First-principles data

We ran r2SCAN ΔSCF on r2SCAN+rVV10 geometries on a C atom (in a molecule with no bond to the surface; bonded to H, 2 C and Hf; one of 8 alike) of intact adsorbed Hf(MeCp)2Me(OMe) on amorphous SiO2 bearing 4.1 silicon-bound CH3 groups per square nanometer (adsorbate coverage of 0.69 per nm²) (remark: not checked against measurements; one small patch, and a learned potential made the glass) and found that its core-level C 1s binding-energy shift (relative to C bonded to H, 2 C and Hf in gaseous Hf(MeCp)2Me(OMe), 1.42, 1.42 and 2.50 Å from its heavy neighbours) is -0.92 eV, its initial-state part of the C 1s shift (relative to C bonded to H, 2 C and Hf in gaseous Hf(MeCp)2Me(OMe), 1.42, 1.42 and 2.50 Å from its heavy neighbours) is -0.25 eV and its final-state (screening) part of the C 1s shift (relative to C bonded to H, 2 C and Hf in gaseous Hf(MeCp)2Me(OMe), 1.42, 1.42 and 2.50 Å from its heavy neighbours) is -0.67 eV. When the reaction Al(CH2CHCH2)I2* → AlI2* + CH2CHCH2* on Al/Co-terminated CoAl(110) is calculated with harmonic transition-state theory on optB88-vdW//rev-vdW-DF2 (remark: the same calculation in rev-vdW-DF2 missed its lab check on barriers; an adsorbate has partly split; close to its periodic image, so may depend on the cell's size; only an estimate, as no saddle converged), the decadic logarithm of the forward rate coefficient in s⁻¹ at 200 °C is 7.0, the decadic logarithm of the forward rate coefficient in s⁻¹ at 300 °C is 8.2 and the decadic logarithm of the forward rate coefficient in s⁻¹ at 400 °C is 9.0. We ran HSE06 ΔSCF on r2SCAN geometries on an O atom (of a hydroxyl; neighbours Zn at 1.96 Å (which has 4 O), In at 2.08 Å (5 O); H at 0.976 Å; 0.98 Å from the defect) at interstitial H (charge -1; as a hydroxyl; nearest metals Zn at 2.4 Å, Zn at 2.4 Å, In at 2.5 Å, In at 2.6 Å and Zn at 3.4 Å) in a-In-Zn-O (cation ratio In:Zn = 1:3) (remark: a learned potential made the glass; it may ionize in a larger cell; metals trap two of the electrons, and in HSE06 such forms are almost never as stable as charge +1; without the cell's charged background, about 0.2 eV higher per unit of positive charge) and found that its oxygen 1s core-level binding energy minus its mean value in the film without defects is 0.73 eV. When the gas-phase ion-pair formation e⁻ + PH2(OtBu) → PH2⁻ + OtBu⁺ (rearranged) + e⁻ is calculated with r2SCAN-D4//ωB97X-D3(BJ) (remark: not checked against measurements), the 0 K thermochemical threshold energy is 7.87 eV. When Ge on the Ga site in corundum-type gallia (N_defect = 1e20 cm^-3, charge state +1, free-carrier scattering omitted) is calculated with r2SCAN + T-matrix and Boltzmann transport (remark: this method missed its lab check on dopants that give free carriers; the defect's scattering is probably a little low), the in-plane (⊥ c) lattice thermal conductivity at 300 K is 15.8 W m-1 K-1 and the lattice contribution to the thermal conductivity in the c direction at 300 K is 16.7 W m-1 K-1. When gas-phase AlH2(OH) fragmentation yielding AlH2 and OH is calculated with B2GP-PLYP-D3(BJ)//ωB97X-D3(BJ) (remark: not checked against measurements), the bond dissociation energy (BDE) at 0 K is 5.53 eV. When gaseous SbCl2⁻ (singlet, anion of: antimony dichloride) is calculated with ωB97M-V//ωB97X-D3(BJ) (remark: a ground state's spin is unsure), the electronic energy of the triplet state with respect to the singlet state is 0.08 eV. We ran harmonic transition-state theory on RPBE//rev-vdW-DF2 on the transfer of one hydrogen atom from adsorbed N2H4 to the Mo/N-terminated β-Mo2N(001) surface to leave adsorbed NH2NH and found that its decadic logarithm of the forward rate coefficient in s⁻¹ at 200 °C is 8.0, its decadic logarithm of the forward rate coefficient in s⁻¹ at 300 °C is 8.9, its decadic logarithm of the forward rate coefficient in s⁻¹ at 400 °C is 9.5, its log₁₀(k_−1/s⁻¹), reverse step, per site with θ = 1 for each reacting adsorbate, T = 300 °C is 3.2 and its log10 of the reaction probability per gas-surface collision at 300 °C is -1.7. We ran RPBE//rev-vdW-DF2 on MoO2(CH3C(O)CHC(CH2)O)(acac) adsorbed on Mo(111) (acac: acetylacetonate) (remark: the same calculation in rev-vdW-DF2 missed its lab check) and found that its formation energy taking Mo(s), CH4(g), H2O(g) and H2(g) as the reference states is 8.65 eV. When a neutral Ti atom interacting with a neutral Rh atom in vacuum (state: lowest found, energy reference: free atoms) is calculated with scalar-relativistic Hartree-Fock (remark: not checked against measurements), the interaction energy at a separation of 0.25 Å is 10188.3 eV, the interaction energy at a separation of 0.3 Å is 6751.0 eV, the interaction energy at a separation of 0.35 Å is 4519.9 eV, the interaction energy at a separation of 0.4 Å is 3156.4 eV, the interaction energy at a separation of 0.45 Å is 2273.1 eV and the interaction energy at a separation of 0.5 Å is 1674.2 eV. When the etch step *Hf + *OH + HF(g) + H2O(g) → *Hf-F + H2O(g) + H2O(g) (HF turning OH into H2O, with H2O as the proton's relay) on monoclinic HfO2(001) with 7.6 bridging OH nm⁻² (A = 1.06 nm² per surface cell) is calculated with r2SCAN+rVV10, the interatomic Hf-F distance in the activated complex (bond made by the reaction) is 2.21 Å, the O-H distance at the transition state (a bond that the reaction forms, shorter of two) is 1.17 Å, the O-H distance at the transition state (a bond that the reaction forms, longer of two) is 1.46 Å, the fluorine-hydrogen distance in the transition-state geometry, for the bond that breaks is 1.19 Å, the oxygen-hydrogen distance in the transition-state geometry, for the bond that breaks is 1.06 Å and the O–Hf distance at the saddle point, shorter of two bonds broken by the reaction is 2.25 Å. We ran HSE06 on r2SCAN+rVV10 geometries on P42/nmc tetragonal Hf0.5Zr0.5O2, La on 12.5% of cation sites, compensating O vacancies on 3.12% of O sites (Hf14Zr14La4O62 SQS supercell, one configuration, matched to the polar phase's (001) plane at 0% biaxial strain, own lowest-energy orientation) (remark: not checked against measurements; the tetragonal cell is distorted, and is tetragonal only on average) and found that its calculated E_gap (counting any defect levels) is 5.44 eV. We ran HSE on Zr on the Mo site in rhombohedral molybdenum(IV) sulfide (chemical potentials referenced to the elemental phases) (remark: a hybrid suits this metal reservoir poorly; not checked against measurements) and found that its defect formation energy with EF halfway between the VBM and CBM is -1.31 eV, its preferred defect charge q with the electron chemical potential at mid-gap is -2 e, its formation energy at the VBM for charge state -1 is -0.52 eV and its formation energy at the VBM for charge state -2 is 0.03 eV. We ran r2SCAN+rVV10 on the reaction Si-H* + SiH3Cl → Si-Cl* + SiH4 on (110)-oriented silicon terminated with one hydrogen per topmost surface atom (slab cell with a surface area of 1.25 nm²) and found that its interatomic distance across the newly formed Si–Cl bond in the relaxed product is 2.09 Å. We ran LAK + Boltzmann transport with a constant mean free path on the Hf-Zn compound Hf2Zn (space group I4/mmm, No. 139) (r2SCAN-relaxed structure) (remark: not checked against measurements) and found that its transverse orbital magnetoresistance Δρ/ρ at Bλ = 100 T nm (averaged over three axes) is 0.72 %, its transverse orbital magnetoresistance Δρ/ρ at Bλ = 1000 T nm (averaged over three axes) is 30 %, its orbital Δρ/ρ (B ∥ I, three-axis average, Bℓ = 100 T nm) is 0.34 % and its orbital Δρ/ρ (B ∥ I, three-axis average, Bℓ = 1000 T nm) is 16 %. We ran ωB97M-V//ωB97X-D3(BJ) on gaseous GeCl3(NMe2) (name: trichloro(dimethylamino)germane) (remark: not checked against measurements) and found that its vertical IE is 9.18 eV, its adiabatic ionization potential is 8.46 eV, its AEA is 1.40 eV and its vertical photodetachment energy of the anion is 3.11 eV. When substitutional N at the O site in a-InGaZnO with In:Ga:Zn = 1:3:2 is calculated with DD-PBE0 (remark: a learned potential made the glass; not checked against measurements, and a related check on crystals missed), the standard deviation over sites of the reaction energy for filling the O vacancy from ½N2 (charge 0 when empty, -1 when filled, Fermi level at the CBM) is 0.59 eV and the standard deviation over sites of the reaction energy for filling the O vacancy from ½N2 (charge +2 when empty, -1 when filled, Fermi level at the CBM) is 0.60 eV. When near-interfacial V_O defect with one H atom added, a-SiO2 on a-InGaZnO4, model #2 (1.7 Å from interface 1 on the amorphous SiO2 side) is calculated with TASK (remark: one site in one model; a metastable level in HSE06; the passivant doesn't stay bonded at the defect; a nearby site is lower; a lower state of another sort isn't counted; includes a wider rearrangement of the stack; its depth differs with its charge; the same calculation in HSE06 missed its lab check), the Et − Ev (+1/-1), a-InGaZnO4 is 1.70 eV. When Cl on N's site in wurtzite AlN (space group P63mc) (charge +2) is calculated with r²SCAN, the Cl-Al bond length (3 nearest Al atoms) is 2.28 Å, the longitudinal force constant ΦL(Cl–Al) for the 3 Al atoms nearest to Cl is 4.8 eV/Å², the separation between chlorine and its 4th closest neighboring aluminum atom is 2.48 Å and the Cl–Al stretching force constant for the 4th nearest Al atom is 1.1 eV/Å². We ran r2SCAN-D4/SMD//B3LYP-D4 on the aqueous Si(OH)3-OSi(OH)3 + H2SO4 reaction (Si–O cleavage, SiO2 cluster model) (1 M pre-complexed etchant, +3 explicit H2O, associative route) (remark: this method missed its lab check) and found that its ΔG of the reactant complex vs. separated reactants (25 °C) is 3.0 kJ mol⁻¹, its Gibbs energy of activation for TS1 measured from the separated reactants (Si-O formation and H transfer, 25 °C) is 53.8 kJ mol⁻¹, its ΔG of the first intermediate (adduct) vs. separated reactants at 25 °C is 48.5 kJ mol⁻¹, its Gibbs free energy of the second transition state (H transfer) relative to the separated reactants at 25 °C is 55.0 kJ mol⁻¹, its relative Gibbs energy of the adduct INT2 (25 °C, separated reactants as zero) is 53.9 kJ mol⁻¹ and its ΔG(separated reactants → product complex) at 25 °C is 25.0 kJ mol⁻¹. We ran ωB97M-V//ωB97X-D3(BJ) on the gas-phase dissociative ionization e⁻ + tBuNHNH2 → (CH3)2CNHNH2⁺ + CH3 + 2 e⁻ (parent molecule: tert-butylhydrazine) and found that its 0 K thermochemical threshold energy is 8.49 eV. We ran ωB97X-D3(BJ) on gaseous TiEt (name: ethyltitanium) and found that its stockholder (Hirshfeld) charge on Ti is 0.26 e, its Hirshfeld charge of the ethyl ligand is -0.27 e, its Hirshfeld atomic spin population of titanium is 2.94 and its spin population (Hirshfeld) of the ethyl fragment is 0.06. We ran PBEsol on HSE06 geometries on C on the O site in magnesia (defect charge -1, electron spin 1/2, symmetry close to trigonal D3d) and found that its net unpaired spin on all carbon atoms combined is 0.67 electrons, its net unpaired spin on all magnesium atoms combined is 0.17 electrons and its net unpaired spin on all oxygen atoms combined is 0.16 electrons. When LaMgGa (space group P-62m) (r2SCAN structure) is calculated with PBEsol + Boltzmann transport with a constant mean free path (remark: not checked against measurements), the transverse orbital magnetoresistance Δρ/ρ at Bλ = 100 T nm (averaged over three axes) is 2.9 %, the transverse orbital magnetoresistance Δρ/ρ at Bλ = 1000 T nm (averaged over three axes) is 96 %, the orbital Δρ/ρ (B ∥ I, three-axis average, Bℓ = 100 T nm) is 0.83 % and the orbital Δρ/ρ (B ∥ I, three-axis average, Bℓ = 1000 T nm) is 13 %. We ran r2SCAN+rVV10 on initially bare Rh(111), after adsorbing 1.3 H per nm² (0.75 nm² cell) (remark: its electronic state is in doubt; r2SCAN+rVV10's magnetism here may be an artefact) and found that its nbb,broken per simulation cell is 0.0. When a Li interstitial defect in 3C-silicon carbide (space group F-43m, No. 216) (N_defect = 1e20 cm^-3, charge state +1, free-carrier scattering omitted) is calculated with r2SCAN + T-matrix and Boltzmann transport (remark: this method missed its lab check on dopants that give free carriers; the defect's scattering is probably a little low; may not be converged in the phonon mesh), the lattice thermal conductivity suppression (1 − κL/κL,0) at 300 K is 22 % and the defect contribution to the thermal resistivity at 300 K is 0.55 m K/kW. We ran transition-state theory on r2SCAN+rVV10 (no better than guessing on published processes) on the initial uptake of MoO2Cl2 with no inhibitor on bare Ir(111) versus amorphous HfO2 with 6.7 OH per nm² (precursor at 10 Pa) (remark: this method missed its lab check on sticking probabilities; first steps on ideal surfaces, not a film's selectivity; one patch of a glass that a learned potential made; the limits are for a further step that takes 1 s or no time; this approach missed its lab check on selectivity; uptake on Ir(111) may be too high) and found that its lower limit of log10 of the uptake-rate ratio Ir(111)/HfO2 at 550 °C is -2.1 and its log10(uptake rate on Ir(111) / uptake rate on HfO2) at 550 °C, upper limit is 0.0. We ran rev-vdW-DF2 on CH2CHCHC adsorbed on Si-terminated CoSi2(111) (remark: this method missed its lab check) and found that its formation energy w.r.t. CH4(g) + H2(g) is 4.83 eV. We ran transition-state theory on rev-vdW-DF2//r2SCAN+rVV10 on the reaction HfCp(NMe2)3 → C11H22HfN3* + H* (by C-H scission; HfCp(NMe2)3 = (cyclopentadienyl)tris(dimethylamido)hafnium) at a full inhibitor layer of CF3COOH (bound by CF3COOH → C2OF3* + O* + ½ H2; 3.4 per nm²), less one molecule per cell, on W(110) (clean surface) (10 Pa gas pressure, 1.48 nm² cell) (remark: not checked against measurements; a product has no bond to the surface, and might desorb; assumes that the H is carried off; with estimated vibrations) and found that its log₁₀ of the net reaction rate per surface site (s⁻¹) at 150 °C, side reactions ignored is 4.1, its log₁₀ of the net reaction rate per surface site (s⁻¹) at 250 °C, side reactions ignored is 4.1 and its log₁₀ of the net reaction rate per surface site (s⁻¹) at 350 °C, side reactions ignored is 3.7. When L12 TaIr3 is calculated with r2SCAN + Boltzmann transport with electron-phonon scattering (remark: this method missed its lab check on Hall coefficients for a constant mean free path), the weak-field ordinary Hall coefficient at 295 K is 5.11 ×10⁻¹⁰ m³/C and the μ_Hall (T = 295 K, e-ph scattering only) is 66 cm²/Vs. We ran ωB97X-D3(BJ) on gaseous AlMe2Ph⁻ (doublet, anion of: dimethyl(phenyl)aluminium) and found that its vibrational zero-point energy is 4.369 eV. We ran TASK on an N vacancy near the SiO2/Si3N4 interface (interface 2, depth 3.6 Å into a-Si3N4, 3 silicon neighbors) (remark: one site in one model; the same calculation in HSE06 missed its lab check) and found that its effective U for charge state -1 is 0.87 eV.